First-principles data

compound & symmetry & case & theory & remark & result \\
\hline
TiN & Fm-3m & randomly placed O atoms on N sites, 12.0 per 100 lattice sites, or 24% of the N sites & LDA on PBEsol geometries & - & density of states at the Fermi level 0.45 states/(eV atom) \\
reaction H2* → 2 H* on Ni/Si-terminated NiSi(111) precovered with 5.2 H per nm² & - & in-plane cell area 1.16 nm² & rev-vdW-DF2 & not checked against measurements; the layer rearranges into a higher form than its reference, and a lower one may exist; the search may have missed a lower arrangement of the layer & surface reaction energy ΔE, each adsorbate in its own cell 0.09 eV \\
wurtzite GaN & No. 186 & H_{i}–Mg_{Ga} center, global-minimum configuration found for each charge state & r²SCAN & not checked against measurements & V_rel (q = 0) 5.8 Å3; rate of change of formation energy with (001) in-plane biaxial tensile strain at charge 0 -102 meV/%; rate of change of the formation energy with uniaxial-stress tensile strain along [100], q = 0, lowest value over orientations -63 meV/%; strain derivative of the defect formation energy for uniaxial stress along [100] (tensile strain positive), charge state 0, maximum over defect orientations -20 meV/% \\
palladium–osmium neutral-atom pair in isolation & - & lowest electronic state found, relative to the separated-atom limit & scalar-relativistic ωB97M-V & not checked against measurements; lacks spin-orbit coupling, which matters here & interaction energy ΔE_int at 1.8 Å 4.157 eV; interaction energy ΔE_int at 2 Å 0.141 eV; interaction energy ΔE_int at 2.2 Å -1.264 eV \\